Calculated properties

GaF3 (01-12) with one GaF3 unit added, reaction Ga* + 3 F* + SiCl4(g) → GaF2Cl(g) + SiFCl3(g) at the added Ga atom (originally bonded to 6 F), periodic surface cell, 2.01 nm² in area by r²SCAN+rVV10 (remark: this method missed its lab check on which materials etch) => overall reaction energy per atom removed 2.04 eV